Calculated properties

L12 Ir3Ti (Pm-3m) by G₀W₀@r2SCAN → G0W0 electron lifetime at 2 eV 17.1 fs, hot-electron inelastic mean free path at 2 eV calculated with G0W0 5.0 nm, hot-electron inelastic mean free path at 5 eV calculated with G0W0 1.3 nm, G0W0 hole lifetime at 2 eV 5.6 fs, hole IMFP at 2 eV (G0W0) 2.1 nm